Calculated properties

Formula & Space group & System & measured & Functional & Remark & Result \\
\hline
Cu2As2O7 & C2 & +2% biaxial strain in the (100) plane, other dimensions held & - & SevenNet-l3i5 (machine-learned potential) & not the ground state & strain energy E_s 5.973 meV atom⁻¹; average in-plane stress (tensile positive) 3.489 GPa \\
TiSnS4 & P-3m1, No. 164 & - & - & optB86b-vdW & without LO-TO splitting & ω_max(Γ) 366 cm-1 \\
zinc-blende SiGe & - & - & Si0.5Ge0.5 (alloy, amorphous): optical gap = 1.43 eV (film, hydrogenated a-Si,Ge:H, about 50 at.% Ge, magnetron sputtered, Tauc plot) & GW (G0W0@PBE) & - & theoretical bandgap energy 1.05 eV \\
K2TaNbO6 & Fm-3m, No. 225 & - & - & GW (G0W0@PBEsol) & - & theoretical minimum direct band gap 3.015 eV \\